Calculated properties

Formula, Symmetry, Method, Remark, Result
HgMn2Mg3Se6, #156, PBEsol, not the ground state, elastic stiffness constant C44 12.03 GPa; maximum site-projected spin moment 4.335 Bohr magnetons; ν (Hill average) 0.380; aggregate compressional wave velocity V_P 3.877 km/s; aggregate shear-wave velocity V_S 1.708 km/s; θ_D from the mean sound velocity 193.7 K
CdAuLaGe2, #119, MACE-MPA-0 (machine-learned potential), -, elastic stiffness constant C44 17.56 GPa; ν (Hill average) 0.351; aggregate compressional wave velocity V_P 3.487 km/s; aggregate shear-wave velocity V_S 1.669 km/s; θ_D from the mean sound velocity 199.2 K
NiAlCu2, I-4m2, MACE-MPA-0 (machine-learned potential), -, elastic stiffness constant C44 106.9 GPa; ν (Hill average) 0.323; aggregate compressional wave velocity V_P 5.504 km/s; aggregate shear-wave velocity V_S 2.812 km/s; θ_D from the mean sound velocity 409.9 K
IrTiTa2, #225, PBEsol, -, elastic stiffness constant C44 80.06 GPa; ν (Hill average) 0.340; aggregate compressional wave velocity V_P 4.720 km/s; aggregate shear-wave velocity V_S 2.322 km/s; θ_D from the mean sound velocity 308.7 K
PbAuLa, #186, PBEsol, -, elastic stiffness constant C44 45.02 GPa; ν (Hill average) 0.285; aggregate compressional wave velocity V_P 3.232 km/s; aggregate shear-wave velocity V_S 1.773 km/s; θ_D from the mean sound velocity 197.8 K
B2 MgTl, Pm-3m, PBEsol, -, elastic stiffness constant C44 9.57 GPa; ν (Hill average) 0.436
CaCu2GeSe4, #121, PET-MAD-S 1.6 (machine-learned potential), -, elastic stiffness constant C44 17.16 GPa; ν (Hill average) 0.383; aggregate compressional wave velocity V_P 3.820 km/s; aggregate shear-wave velocity V_S 1.665 km/s; θ_D from the mean sound velocity 194.2 K
W2Au3Zn, P4/mmm, PET-OMat-S (machine-learned potential), -, elastic stiffness constant C44 67.19 GPa; ν (Hill average) 0.383; aggregate compressional wave velocity V_P 3.637 km/s; aggregate shear-wave velocity V_S 1.586 km/s; θ_D from the mean sound velocity 209.7 K